LC-ωPBE-D3(BJ)/SMD//B3LYP-D4 gives the HF-induced splitting of the Si–N bond in a water-solvated silicon nitride cluster (Si(OH)$_3$-NH$_2$) (3 further explicit waters, etchant at 1 mol/L, associative path) (remark: this method missed its lab check; the change with temperature is unreliable; ωB97M-V's Si-N barriers are far below those from measured etch rates) a log10 of the Eyring rate per bond in s⁻¹ (80 °C, 1 mol/L of etchant) of 9.5.
GGA-PBEsol predicts that Au migration along the Σ9 (221)[1-10] symmetrical tilt grain boundary in fcc Cu (remark: the same calculation in r2SCAN missed its lab check) has an activation energy including any defect formation (along [11-4]) of 1.15 eV.
RPBE//rev-vdW-DF2 predicts that the reaction CH2CNHCH* → CH2CNHC* + H* on Rh(111) has an activation barrier from the adsorbed reactant of 0.98 eV.
ωB97X-D3(BJ) predicts that gaseous ReOF2⁺ (triplet, cation of: difluorooxorhenium) (remark: a ground state's spin is unsure) has a Re-O distance of 1.631 Å, a Re-F distance (center to ligand) of 1.809 Å, a F-Re-F angle of 120 degrees and a F-Re-O angle of 120 degrees.
transition-state theory on HSE06-D3(BJ)//r2SCAN+rVV10 predicts that the reaction O-H* + Ru(tmm)(CO)3 → O-Ru(CO)3(tmm·H)* (Ru(tmm)(CO)3 = tricarbonyl(trimethylenemethane)ruthenium) at a full inhibitor layer of aniline (bound by aniline + OH* → C6H6N* + H2O; 4.5 per nm²), less one molecule per cell, on amorphous Al$_2$O$_3$ with 7.2×10¹⁴ OH/cm² (1.11 nm² cell, gas at 10 Pa) (remark: not checked against measurements; a surface atom is drawn up, over an unknown barrier; from a constrained structure, not a true saddle; one patch of a glass that a learned potential made; the final products' energy is unknown; the slab has a lower form; with estimated vibrations) has a log10 of the net rate per site in s⁻¹, ignoring competing reactions (150 °C) of -42.2, a log10 of the net rate per site in s⁻¹, ignoring competing reactions (250 °C) of -34.5 and a log10 of the net rate per site in s⁻¹, ignoring competing reactions (350 °C) of -29.2.
GGA-PBEsol predicts that Lu-substituted wurtzite GaN (8.33% cation-site substitution) ((0001) film at +2% biaxial strain, one quasi-random Ga44Lu4N48 cell) (remark: not checked against measurements) has a static permittivity perpendicular to c (at fixed strain) of 11.06 and a static permittivity along c (at fixed strain) of 12.35.
r²SCAN gives SiC (F-43m) (in shear on (111) along [-1-12], other stresses relaxed) a true shear stress (at 21% shear strain) of 42.2 GPa, a true shear stress (at 24.5% shear strain) of 48.5 GPa, a true shear stress (at 28% shear strain) of 52.9 GPa, a true shear stress (at 30.4% shear strain) of 54.5 GPa, a true shear stress (at 31.5% shear strain) of 54.3 GPa and a true shear stress (at 32.4% shear strain) of 53.4 GPa.
HISS gives the H-Pd pair (H$_\text{i}$–Pd$_\text{Si}$) in Si (net spin 0 μB at charge +1 and 1 μB at charge 0) (remark: such barriers missed their lab check, and real ones can be far lower) a Marcus capture barrier (electron capture at charge +1) of 1.04 eV and a Marcus capture barrier (hole capture at charge 0) of 0.38 eV.
r2SCAN-D4//ωB97X-D3(BJ) gives the gas-phase dissociative ionization e⁻ + PMe2(OtBu) → PMe2 + OtBu⁺ (rearranged) + 2 e⁻ (remark: not checked against measurements) a thermochemical threshold energy at 0 K of 9.30 eV.
LC-ωPBE-D3(BJ)/SMD//B3LYP-D4 predicts that the cleavage of the Si–O bond by aqueous OH⁻ in the Si(OH)$_3$-OSiH$_3$ cluster model of SiO$_2$ (1 further explicit water, etchant at 1 mol/L, associative path) (remark: this method missed its lab check; with so few waters the separated reactants lie too high, so the etchant seems too reactive) has a Gibbs energy of the reactant complex relative to the separated reactants (25 °C) of -27.0 kJ/mol, a Gibbs energy of the first transition state relative to the separated reactants (Si-O forms and H transfer, 25 °C) of 24.7 kJ/mol, a Gibbs energy of the intermediate relative to the separated reactants (adduct, 25 °C) of -19.9 kJ/mol, a Gibbs energy of the second transition state relative to the separated reactants (Si-O breaks, 25 °C) of 6.6 kJ/mol and a Gibbs energy of the product complex relative to the separated reactants (25 °C) of -28.7 kJ/mol.
B3LYP-D4/C-PCM gives the first intermediate in the aqueous oxidation of the Ge-Si bond of Ge(SiH3)(OH)2-SiH3 (a cluster model of SiGe) by HO2⁻ (1 further explicit water, etchant at 1 mol/L, multistep oxidation; at this point: with the bond whole) a Ge-Si distance (bond to the leaving group) of 2.719 Å.
ωB97M(2)//PBE0-D3(BJ) predicts that the gas-phase reaction PH2(SiMe3) → PH + SiHMe3 (remark: not checked against measurements) has a reaction enthalpy at 298 K of 243.0 kJ/mol.
one-shot HSE06 on r2SCAN+rVV10 orbitals and geometries predicts that a free-standing (100) film of 8 cation layers cut from tetragonal (P42/nmc) ZrO2 (indexed on a 3.6 × 3.6 × 5.2 Å cell, with 2 H2O taken up on each face per 37 Å² cell) (remark: this method missed its lab check; sensitive to the arrangement of H; the k-mesh can miss a band edge) has an ionisation energy (from the bulk band edge, mean of both faces) of 6.34 eV.
r2SCAN with semicore states predicts that an In atom (bonded to 6 O at 2.12 to 2.34 Å) (the higher in coupling of 2 such) in amorphous In-Ga-Zn oxide (In:Ga:Zn = 2:2:1) (defect-free, quenched sample 7) (remark: such values missed their lab check, which had only other elements; a learned potential made the glass) has a quadrupole coupling C_Q of ¹¹⁵In of 167 MHz.
r2SCAN+rVV10 gives an N atom (bonded to O, and to 2 Si and Ti of the surface) of intact adsorbed NO on clean C54-TiSi$_2$(001) slab (coverage 0.64 per nm²) (remark: the thin slab distorts; the surface is metastable, as it has a lower form; at best metastable, as a reacted form is lower) a bond length N-O of 1.39 Å, a shortest bond length N-Si (to the surface) of 1.87 Å, a longest bond length N-Si (to the surface) of 1.88 Å, a bond length N-Ti (to the surface) of 2.09 Å and a height above the adsorbate-free surface's top heavy atom of 1.0 Å.
r2SCAN+rVV10 gives one Xe atom in Si$_{27}$C$_{18}$O$_{45}$H$_{54}$ model of organosilicate glass (SiCOH) with a methyl-to-silicon ratio of 2:3 (at one cell's lowest site, centred 2.93 Å from the nearest atom of the undisturbed glass, closest contact Xe to H 3.29 Å, at rest) (remark: the glass is a bond-switching model) a harmonic wavenumber of the guest with the glass held still (highest mode) of 70 cm-1, a harmonic wavenumber of the guest with the glass held still (2nd highest mode) of 50 cm-1 and a harmonic wavenumber of the guest with the glass held still (3rd highest mode) of 30 cm-1.
GGA-PBEsol gives 1/2⟨111⟩ edge dislocation with an O interstitial in Ta (Im-3m) (Burgers vector 1/2⟨111⟩, line along ⟨112⟩, glide plane (110), one defect per 8.0 Å of line) (remark: the same calculation in r2SCAN missed its lab check; may be wrong, to judge by measurements) a binding energy to the dislocation (positive if they attract) of 0.30 eV.
PBEsol on HSE06 geometries predicts that a substitutional Cr impurity at the Zn site (Cr$_\text{Zn}$) in ZnO (charge +2, spin 1, about C3v symmetry, nucleus: O with 4 Zn at 1.94 to 1.99 Å, 3.77 Å from the atom with the most spin, mean of 3 alike) has an isotropic ¹⁷O hyperfine coupling a of -0.61 MHz, an axial ¹⁷O hyperfine coupling b (A∥ = a + 2b) of -0.18 MHz, a quadrupole coupling eQVzz/h of ¹⁷O of 0.36 MHz and a net spin on the atom (in its Voronoi cell) of 0.001 electrons.
rev-vdW-DF2 gives an ordered monolayer of the thiol C12H26S (R-SH → RS* + ½ H2, R = dodecyl) on clean gold (111) surface (3.92 molecules per nm², 2 per cell) (remark: this kind of calculation missed its lab check; without the metal adatoms that real thiolates bind; without the herringbone reconstruction) a monolayer thickness (from the uncoated surface's top atom to the molecules', not counting H) of 12.5 Å.
ωB97M-V//ωB97X-D3(BJ) gives the reaction CoCl$_2$(OH$_2$)(g) → CoCl(OH$_2$)(g) + Cl(g) (remark: not checked against measurements) a bond dissociation energy at 0 K of 3.75 eV.
r2SCAN ΔSCF on r2SCAN+rVV10 geometries gives a C atom (in C6H16HfN2; bonded to 3 H and C; C-C 1.52 Å) of the adsorbed product of the step O-H* + O-Hf(NEtMe)3* → (O)2Hf(NEtMe)2* + HNEtMe (earlier: Hf(NEtMe)4 binds at O-H and loses NEtMe as HNEtMe) on (-111)-oriented monoclinic HfO$_2$ after surface hydroxylation (2.3 × 10¹⁴ terminal and 2.3 × 10¹⁴ bridging OH groups/cm²) (coverage 0.76 per nm²) (remark: its lab check passed, but had no case like this; the product may have lower forms) a core-level C 1s binding energy (from the vacuum level of the adsorbate-free surface, calibrated to one measured line) of 289.97 eV.
ωB97M-V//ωB97X-D3(BJ) predicts that the gas-phase dissociation NHCl2 → NHCl + Cl (remark: not checked against measurements) has a bond dissociation energy at 0 K of 2.03 eV.
r2SCAN + dilute-defect thermodynamics with r2SCAN vibrations predicts that interstitial Al in Pt2Al3 (P-3m1) (in an open site, not as a dumbbell, lowest such form found) (remark: not checked against measurements) has a log10 of the equilibrium concentration per lattice site at 400 °C (stoichiometric crystal) of -10.6, a log10 of the equilibrium concentration per lattice site at 400 °C (0.2 at.% excess Al) of -6.3 and a log10 of the equilibrium concentration per lattice site at 400 °C (0.2 at.% excess Pt) of -16.1.
rev-vdW-DF2 predicts that the band of the C-C stretch of CH bonded to two C (mixed with the bend of CH bonded to two C; the 2nd highest in wavenumber of 4 such; one mode per cell) at the reacting site after the step O-H* + SiPh(OMe)3 → O-SiPh(OMe)2* + MeOH on a-SiO$_2$ surface at a coverage of 4.1 OH/nm² (1.5 nm² cell) (remark: such values missed their lab check in r2SCAN+rVV10; one small patch, and a learned potential made the glass; the product may have lower forms) has a harmonic wavenumber of 1334 cm-1.